Calculated properties

formula & space group & case & method & remark & result \\
\hline
Ac2O3 & P21/m & - & HSE06 & - & calculated energy gap 3.99 eV \\
Bi2Zr5O13 & P-1 & - & r²SCAN & - & formation energy from the elements -3.07 eV per atom \\
Pb2TiOF6 & P1 & (0 1 1)-oriented surface & r²SCAN & - & surface energy per unit area 0.42 J m-2 \\
NbCF & P4/mmm & - & r²SCAN & - & density ρ 5.37 g/cm³; ΔE vs. competing phases 336 meV atom⁻¹; cohesive energy E_c 6.32 eV per atom; electronic density of states at the Fermi level N(E_F) 0.08 per eV per atom \\
Hf2MnCo5B2 & P4/mbm & - & r²SCAN & - & modulus of elasticity in shear 134 GPa; modulus of elasticity in tension 333 GPa \\
SrAgCuGeS4 & I-4 & - & r2SCAN+rVV10 & - & formation energy from the elements -0.91 eV per atom \\
CaNd3Ru4O12 & Pm & (1 1 1)-oriented surface & r²SCAN & - & surface energy per unit area 1.52 J m-2 \\
Be2GeTe4 & I-42m & - & r2SCAN+rVV10 & - & bulk modulus K 43 GPa \\
La5Au2Bi3Sb2 & I4/mmm & (0 0 1)-oriented surface & r²SCAN & on the LaSb side of (001), next to Au and La & final-state energy for H2 dissociation onto adjacent sites (r2SCAN) 0.60 eV \\
Ge2AsS2 & C2/m & - & vdW-DF-cx & - & formation energy from the elements -0.14 eV per atom \\
LaRuInH2 & P63/mmc & (11-24) surface & r²SCAN & - & work function Φ 3.57 eV \\
Ba2ZnN2 & I4/mmm & - & r²SCAN & - & density ρ 5.43 g/cm³; ΔE vs. competing phases -63 meV atom⁻¹; cohesive energy E_c 3.64 eV per atom \\
Hf7OsO16 & P1 & - & r²SCAN & - & formation energy from the elements -3.37 eV per atom \\
Be31ZnC16 & I-43m & hydrogen interstitial & the study of a defect (r2SCAN, against HSE06's band edges) & - & E_f(defect) at E_F = (E_V + E_C)/2 for the most favorable chemical potentials 2.92 eV \\
LiMg15Al2Te18 & P-1 & Na on Mg's site & derived from HSE06, and from the study of a defect (r2SCAN, against HSE06's band edges) & - & depth of the dopant acceptor level from the nearest band edge 1.44 eV \\
Li2Rh3Sn & P-3m1 & (10-10)-oriented surface & r2SCAN+rVV10 & - & work function Φ 3.73 eV \\
La2AlMoO6 & P2_1/c & hydrogen interstitial & r2SCAN+U & - & single-atom hydrogen binding energy in the host -1.81 eV; lattice volume expansion due to a single hydrogen interstitial 1.5 Å³; change in total magnetic moment of the cell on adding one H atom 1 μ_B \\
LaSnAsO & P-3m1 & - & HSE06 & - & calculated minimum direct energy gap 0.74 eV \\
RaAc11Sb4Te8 & P-3m1 & - & r2SCAN+rVV10 & - & formation energy from the elements -1.73 eV per atom \\
TiTa2 & P4_2/mnm & (2 1 0)-oriented surface & r²SCAN & - & surface energy per unit area 2.50 J m-2 \\
Mg2ZnTeSe2 & Imm2 & - & HSE06 & - & calculated minimum direct energy gap 2.89 eV; calculated E_g^SOC 2.74 eV \\
Li2MgAl20 & I4mm & interstitial H & r²SCAN & - & single-atom hydrogen binding energy in the host -0.17 eV; lattice volume expansion due to a single hydrogen interstitial 3.3 Å³; change in total magnetic moment of the cell on adding one H atom 0.00 μ_B \\
Y3AlC3 & Pnma & - & HSE06 & - & calculated energy gap 0.53 eV \\
Sc3InS6 & R3 & - & r²SCAN & - & volume 21.5 A^3/atom \\
CaTiO3 & R-3 & (01-12)-oriented surface & r²SCAN & - & ionization energy 5.70 eV \\
V2MoO7 & Pa-3 & - & r²SCAN & - & volume 16.2 A^3/atom \\
Al23VTe13S23 & P1 & - & r²SCAN & - & density ρ 3.23 g/cm³; ΔE vs. competing phases 24 meV atom⁻¹; cohesive energy E_c 4.07 eV per atom \\
Sr7Mn6O18(O2) & Amm2 & - & r²SCAN & - & maximum local magnetic moment 2.38 μ_B; spontaneous magnetization 0.00 T; energetic preference for ferromagnetism over the lowest-lying alternative ordering -155 meV per magnetic atom \\
LaSbS3 & Pna2_1 & - & the study of doping limits (r2SCAN, against HSE06's band edges) & - & p-type Fermi level limit above E_v 0.49 eV; n-type Fermi-level pinning position below the conduction band edge 0.43 eV; min(n-type doping limit below CBM, p-type doping limit above VBM) 0.43 eV \\
Mn5FeCo6 & Cmmm & (1 3 1)-oriented surface & r²SCAN & - & surface energy per unit area 2.42 J m-2 \\
PdGa5Al3O14 & R3 & - & DD-r2SCANH with spin-orbit coupling & - & calculated energy gap 2.90 eV \\
half-Heusler ScAuPb & - & (1 0 0)-oriented surface & r²SCAN & - & surface energy per unit area 1.12 J m-2 \\